Calculated properties

compound  symmetry  case  theory  remark  result
(001)-oriented Pt2Ni5Ga2 surface  No. 12  11.0 Å slab  WC  doubtful: it includes the strain energy of another functional's geometry  surface energy 2.0 J/m²
Mg4Rh2PtAu  R-3m  neutral Pt vacancy, 32-atom cell, from the pure elements  hybrid DFT (HSE06)  doubtful: it includes the strain energy of another functional's geometry  defect formation energy 2.4 eV
BaMgF4  No. 63  Au_{Mg}, substituted fraction x = 1/4  MS-B86bl  -  net spin moment of the cell 1 μB; largest spin moment on one atom 0.610 μB
(110)-oriented Al2SSe2 surface  No. 44  10.8 Å slab  HISS  -  calculated band gap 3.6 eV
(110)-oriented CrMnAl2 surface  No. 99  6.1 Å slab  DFT (PBEsol)  -  surface energy 2.0 J/m²
(11-20)-oriented Ta2Nb2CN surface  No. 156  7.8 Å slab  DFT (r2SCAN)  -  surface energy 3.2 J/m²
CaAu2AgZn2  P-3m1  Ga substituting for Zn, 1 in 12  r2SCAN+D3(BJ)-ATM  -  substitution energy -0.2 eV
Sc4CuTe  No. 11  I_{Te}, substituted fraction x = 1/4  DFT (r2SCAN)  -  substitution energy 1.3 eV
MgIn3Sn2  -  thin film exposing the (010) face, approximately 14 Å thick, indexed in the ordered unit cell, with Sb on the outermost Sn sites  TM  -  work function 4.0 eV
La5Ag3  No. 123  -  r2SCAN+SOC  -  density of states within about 0.4 eV of the Fermi level 1.163 states/eV per atom
TiNbWAl9  No. 8  Ta_{Nb}, substituted fraction x = 1/5  DFT (r2SCAN)  -  lattice constant a 9.276 Å; lattice constant b 3.805 Å; lattice constant c 11.40 Å; mean distance from the doped site to its 12 nearest neighbours 2.803 Å; change in volume per atom 0.018 %
Ba2Ti5O9  P4/mmm  Sr substituting for Ba, 1 in 4  DFT (r2SCAN)  -  lattice constant a 3.991 Å; lattice constant c 12.21 Å; mean distance from the doped site to its 12 nearest neighbours 2.815 Å; change in volume per atom -0.980 %
YFBr2  No. 71  2D sheet, layer number N = 1  HSE06+D3  -  ionization potential 8.3 eV
La2Sn5  No. 10  neutral V_{La} (10-fold site), 28-atom supercell  DFT (r2SCAN)  -  density of states within about 0.4 eV of the Fermi level 0.521 states/eV per atom
(110)-oriented TiPdZnAl surface  No. 216  6.5 Å slab  DFT (PBEsol)  -  surface energy 1.6 J/m²
Ga4Al2P3Sb3  No. 6  Zn_{Ga} (next to 1 P and 3 Sb), substituted fraction x = 1/8  hybrid DFT (HSE06)  -  substitution energy 0.5 eV